Task: estimate the HSE06 hybrid DFT result for interstitial oxygen near the interface between amorphous HfO2 and the underlying amorphous In2O3 (amorphous In2O3 layer, 6.9 Å away from interface 1, bonded to 2 oxygen when the charge is +2 and to 4 indium when it is -2) (remark: one site in one model; one charge is only metastable; the glass itself may hold the carrier; its depth differs with its charge; this method missed its lab check).
Answer: thermodynamic transition level ε(0/-1) relative to the valence band maximum of amorphous In2O3 2.60 eV, E_C − E_t (0/-1, a-In2O3) -0.57 eV, thermodynamic transition level ε(0/-1) relative to the valence band maximum of amorphous HfO2 2.79 eV and E_C − E_t (0/-1, a-HfO2) 2.76 eV